Simulation summary

Formula & Symmetry & Case & Theory & Ionization energy [eV] & observed \\
\hline
CuI & Pnma & (001) surface plane & r2SCAN+rVV10 & 5.01 & CuI (F-43m): ionisation energy 6 eV (photoemission threshold) \\
orthorhombic perovskite TaNaO$_3$ & Pnma & (101) surface plane & r2SCAN meta-GGA & 5.58 & - \\
SnPbKRbBr$_2$Cl$_4$ & P2$_1$/m & (001) surface plane & r2SCAN+rVV10 & 6.47 & - \\
ordered BaTe$_{0.5}$S$_{0.5}$ & R-3m & (10-14) surface plane & r2SCAN+rVV10 & 4.25 & - \\
SrMg2As2 & P-3m1 & (01-11) surface & r2SCAN+rVV10 & 3.96 & - \\
CaSb$_2$Te$_4$ & R-3m & (0001) surface plane & r2SCAN+rVV10 & 5.32 & - \\
SrLa2TaS6Cl & P21 & (10-1) surface & r2SCAN meta-GGA & 5.22 & - \\
Ga2P2HF & Pmn21 & (010) surface & r2SCAN+rVV10 & 6.51 & - \\
ZnMg$_5$O$_6$ & C2/m & (10-1) surface plane & r2SCAN meta-GGA & 5.04 & - \\
HfZnGa5P7 & C222 & (101) surface & r2SCAN meta-GGA & 5.43 & - \\
TaZn$_2$AgNa$_2$O$_6$ & C2/m & (11-1) surface plane & r2SCAN meta-GGA & 4.56 & - \\
AcO & F-43m & (110) surface plane & r2SCAN+rVV10 & 2.44 & - \\
Lu3CuO6 & P-1 & (1-10) surface & r2SCAN+U+rVV10 & 6.30 & - \\
TiAlSbO$_6$ & P4$_2$nm & (110) surface plane & r2SCAN meta-GGA & 7.85 & - \\
BeCO3 & P63/m & (0001) surface & r2SCAN+rVV10 & 7.12 & - \\
Mn$_2$NiBi$_2$O$_8$ & C2/m & (100) surface plane & r2SCAN+U+rVV10 & 4.48 & - \\